Calculated properties

KNa2Bi [Fm-3m] / r2SCAN+rVV10 / E_hull (compound itself excluded from the hull): -19 meV atom⁻¹